Simulation summary

rev-vdW-DF2 predicts that the band of the Si-O stretch of O bonded to Hf and Si (mixed with the Hf-O stretch of O bonded to Hf and Si; one mode per cell) at the reacting site before the step Hf-O-H* + SiH(NMe2)3 → Hf-O-SiH(NMe2)2* + HNMe2 (earlier: HfCl4 binds at O-H and loses Cl as HCl, then H2O replaces the grafted group's Cl with OH, releasing HCl (three times)) on (101) surface of α-cristobalite SiO2 with 4.9 Q³ silanols/nm² (1.6 nm² cell) (remark: such values missed their lab check in r2SCAN+rVV10) has a harmonic frequency ω of 1020 cm⁻¹.